Simulation summary

crystal & case & functional & remark & result \\
\hline
In-Zn-O in the amorphous phase (In:Zn at. ratio 1:2) & In atom (bonded to 6 O at 2.12 to 2.37 Å), melt-quench model no. 3, without defects & LAK on r2SCAN geometries & such values missed their lab check, which had only other elements; a learned potential made the glass & ¹¹⁵In quadrupole coupling C_Q (eQV_zz/h) 184 MHz \\
amorphous In-Ga oxide (In:Ga = 3:1) & In atom (bonded to 5 O and 1 H; to 5 O without the defect; 1.89 Å from the defect) at an O vacancy with one H 3.2 Å away (charge -1; as H on metal; the missing O was bonded to 4 In; the metals nearest to the vacant site are In at 1.8 Å, In at 1.8 Å, In at 2.4 Å, In at 3.8 Å and In at 3.8 Å) & HSE06 on r2SCAN geometries & such values missed their lab check, which had only other elements; a learned potential made the glass; metals trap two of the electrons, and in HSE06 such forms are almost never as stable as charge +1 & ¹¹⁵In quadrupole coupling C_Q (eQV_zz/h) -201 MHz \\
amorphous 10:1:1 indium-gallium-zinc oxide & In atom (bonded to 5 O and 1 H; to 6 O without the defect; 2.12 Å from the defect) at an O vacancy with one H 3.1 Å away (charge -1; as H on metal; the missing O was bonded to 4 In; the metals nearest to the vacant site are In at 1.7 Å, In at 1.9 Å, In at 2.2 Å, In at 3.1 Å and In at 3.7 Å) & r²SCAN & such values missed their lab check, which had only other elements; a learned potential made the glass; it may ionize in a larger cell; metals trap two of the electrons, and in HSE06 such forms are almost never as stable as charge +1 & ¹¹⁵In quadrupole coupling C_Q (eQV_zz/h) -153 MHz; EFG asymmetry parameter η 0.60 \\
amorphous In2O3 (a-In2O3) & In atom (bonded to 6 O; 3.74 Å from the defect) at an O vacancy (charge +2; the missing O was bonded to 4 In; nearest metals In at 2.1 Å, In at 2.3 Å, In at 2.6 Å, In at 2.7 Å and In at 3.3 Å) & r²SCAN & such values missed their lab check, which had only other elements; a learned potential made the glass & ¹¹⁵In quadrupole coupling C_Q (eQV_zz/h) 174 MHz; EFG asymmetry parameter η 0.73 \\
amorphous 1:4:1 indium-gallium-zinc oxide & In atom (bonded to 6 O at 2.14 to 2.24 Å), melt-quench model no. 8, without defects & LAK on r2SCAN geometries & such values missed their lab check, which had only other elements; a learned potential made the glass & ¹¹⁵In quadrupole coupling C_Q (eQV_zz/h) -120 MHz \\
In-Zn-O in the amorphous phase (In:Zn at. ratio 2:1) & In atom (bonded to 6 O; 3.93 Å from the defect) at an O vacancy holding two H (charge 0; as two H on metals; the missing O was bonded to 2 In and 2 Zn; nearest metals Zn at 2.1 Å, In at 2.3 Å, In at 2.5 Å, In at 3.0 Å and Zn at 3.3 Å) & HSE06 on r2SCAN geometries & such values missed their lab check, which had only other elements; a learned potential made the glass; includes a lasting rearrangement of the glass & ¹¹⁵In quadrupole coupling C_Q (eQV_zz/h) 145 MHz \\
amorphous 3:2:1 indium-gallium-zinc oxide & In atom (bonded to 6 O; 3.51 Å from the defect) at an O vacancy holding one H (charge +1; as H on metal; the missing O was bonded to 1 In, 1 Ga and 2 Zn; nearest metals Ga at 1.9 Å, Zn at 2.3 Å, In at 2.5 Å, Zn at 2.6 Å and Ga at 3.2 Å) & r²SCAN & such values missed their lab check, which had only other elements; a learned potential made the glass; includes a lasting rearrangement of the glass & ¹¹⁵In quadrupole coupling C_Q (eQV_zz/h) 106 MHz; EFG asymmetry parameter η 0.45 \\
amorphous 3:1:1 indium-gallium-zinc oxide & In atom (bonded to 5 O; 3.43 Å from the defect) at an O vacancy holding one H (charge -1; as H on metal; the missing O was bonded to 2 In and 1 Ga; nearest metals In at 2.0 Å, Ga at 2.2 Å, In at 2.3 Å, In at 3.4 Å and Ga at 3.6 Å) & LAK on r2SCAN geometries & such values missed their lab check, which had only other elements; a learned potential made the glass; metals trap two of the electrons, and in HSE06 such forms are almost never as stable as charge +1 & ¹¹⁵In quadrupole coupling C_Q (eQV_zz/h) 220 MHz \\
amorphous 2:3:1 indium-gallium-zinc oxide & In atom (bonded to 6 O; 3.03 Å from the defect) at interstitial H (charge -1; as H on metal; nearest metals Ga at 1.7 Å, In at 2.2 Å, Ga at 2.8 Å, Zn at 2.9 Å and In at 3.0 Å) & LAK on r2SCAN geometries & such values missed their lab check, which had only other elements; a learned potential made the glass; usually not the lowest form at this charge; includes a lasting rearrangement of the glass & ¹¹⁵In quadrupole coupling C_Q (eQV_zz/h) 304 MHz \\
In-Zn-O in the amorphous phase (In:Zn at. ratio 1:5) & In atom (bonded to 5 O at 2.08 to 2.24 Å), melt-quench model no. 5, without defects & LAK on r2SCAN geometries & such values missed their lab check, which had only other elements; a learned potential made the glass & ¹¹⁵In quadrupole coupling C_Q (eQV_zz/h) -177 MHz \\
In-Zn-O in the amorphous phase (In:Zn at. ratio 1:1) & In atom (bonded to 4 O; to 5 O without the defect; 2.44 Å from the defect) at an O vacancy holding one H (charge +1; as H on metal; the missing O was bonded to 1 In and 2 Zn; nearest metals Zn at 1.8 Å, Zn at 1.9 Å, In at 2.4 Å, In at 3.4 Å and Zn at 3.5 Å) & HSE06 on r2SCAN geometries & such values missed their lab check, which had only other elements; a learned potential made the glass & ¹¹⁵In quadrupole coupling C_Q (eQV_zz/h) 301 MHz \\
In-Ga-O in the amorphous phase (In:Ga at. ratio 1:1) & In atom (bonded to 6 O at 2.03 to 2.60 Å), melt-quench model no. 5, without defects & r2SCAN with semicore states & such values missed their lab check, which had only other elements; a learned potential made the glass & ¹¹⁵In quadrupole coupling C_Q (eQV_zz/h) 287 MHz \\